DFT results

Calculations on an isolated TiO$_{2}$(101) slab of 6 cation layers cleaved from bulk anatase (I41/amd) (2×1 cell, bare, doped with 2 In for Ti and 1 O vacancy per 39 Å² cell, dopants in the second cation layer) with r2SCAN on r2SCAN+rVV10 geometries (remark: the same calculation in r2SCAN+rVV10 missed its lab check) yield an E$_{seg}$ of In from mid-film, negative = favorable of -0.030 eV per In. Calculations on a free-standing (101) film of 6 cation layers cut from tetragonal (P42/nmc) Hf0.5Zr0.5O2 (indexed on a 3.6 × 3.6 × 5.2 Å cell, Hf and Zr in alternate planes, bare, doped with 2 In for Hf and 1 O vacancy per 45 Å² cell, dopants in the second cation layer) with one-shot HSE06 on r2SCAN+rVV10 orbitals and geometries (remark: the same calculation in r2SCAN+rVV10 missed its lab check; the doped film is only metastable; the doped film is only metastable with the dopants in the middle; includes a rearrangement of a face with the dopants in the middle) yield an E$_{seg}$ of In from mid-film, negative = favorable of -0.441 eV per In. Calculations on an M-phase (P21/c) HfO$_{2}$ ($\bar{1}$11) film with 6 layers of metal ions and vacuum on both sides (bare, doped with 2 In for Hf and 1 O vacancy per 44 Å² cell, dopants in the second cation layer) with LDA on r2SCAN+rVV10 geometries (remark: the same calculation in r2SCAN+rVV10 missed its lab check; includes a move of the O vacancy to the surface) yield an E$_{seg}$ of In from mid-film, negative = favorable of -0.343 eV per In.